Within PET-MAD-S 1.6 (machine-learned potential), Ag8Ge [I4/mmm] is found to have a V/N of 17.5 Å³ per atom.
ordered Hf0.25Zr0.75O2 [P1] was studied in PBE0@PBE, where its theoretical E_gap equals 6.62 eV.